According to PBEsol, bronze-phase titanium(IV) oxide ((001) plane strained biaxially by +3%, remaining dimensions unchanged) has an electron effective mass m* of 2.50 m₀. Experimentally, unstrained TiO2 (anatase, I41/amd) has an electron mass of 1 m_e (single crystal).

According to PBE, Li₂Ba₂PAs (Pmm2) has an electron effective mass m* of 0.15 m₀.

According to PBE, Ga₃Al₃As₅P (P3m1) has an electron effective mass m* of 0.06 m₀.

According to LDA, Al₂GaP₂As (P3m1) ((101̄0) plane strained biaxially by -3%) has an electron effective mass m* of 0.34 m₀.

At the r2SCAN level, Zr₂Sn₃O₁₀ (Cmmm) shows an electron effective mass m* of 0.45 m₀.

According to mBJ, In₂TeSe (R3m) has an electron effective mass m* of 0.12 m₀.

According to PBEsol, Al2B3N5 (R3m) has an electron effective mass m* of 0.44 m₀.

At the PBE level, ZnO (P63mc) shows an electron effective mass m* of 0.13 m₀. When ZnO (wurtzite, P63mc) is measured, the electron mass is 0.24 m_e.

According to r²SCAN+D3(BJ), CuI (copper monoiodide) (P3m1) ((0001) plane strained biaxially by -2%) has an electron effective mass m* of 0.24 m₀. In experiments on unstrained CuI (F-43m), the electron mass is 0.3 m_e (from emission band temperature shift, exciton-electron collision emission).

At the PBE level, SrSnSe₂ (R3̄m) shows an electron effective mass m* of 0.21 m₀.

At the GLLB-SC level, MgCd2SeTe2 (P3m1) shows an electron effective mass m* of 0.13 m₀.

According to PBEsol, BaLa₂ZrO₆ (P2₁/c) (-3% [010] uniaxial strain, lateral dimensions fixed) has an electron effective mass m* of 0.66 m₀.